DD-PBE0 on HSE06 geometries predicts that Mn on the Ga site adjacent to Sc on the Ga site (Mn$_\text{Ga}$–Sc$_\text{Ga}$) in GaN (charge 0, spin 2, about Cs symmetry, nucleus: Sc with 4 N at 2.05 to 2.09 Å, part of the defect, 3.17 Å from the atom with the most spin) (remark: not checked against measurements) has a quadrupole coupling eQVzz/h of ⁴⁵Sc of -5.98 MHz.
r²SCAN on HSE06 geometries gives Sc on Hf's site next to Si on Hf's site in monoclinic HfO2 (P21/c) (charge 0, spin 1/2, about C1 symmetry, nucleus: Sc with 6 O at 2.05 to 2.27 Å, part of the defect, 3.04 Å from the atom with the most spin) (remark: not checked against measurements; a lower, rearranged state exists) a quadrupole coupling eQVzz/h of ⁴⁵Sc of -34.1 MHz.
r²SCAN on HSE06 geometries gives Sc on Al's site next to a vacancy of N in wurtzite AlN (P63mc) (charge -2, spin 1/2, about C1 symmetry, nucleus: Sc with 3 N at 2.13 to 2.18 Å, part of the defect and with the most spin) (remark: not checked against measurements; the sign means little, as η is near 1) a quadrupole coupling eQVzz/h of ⁴⁵Sc of -9.96 MHz.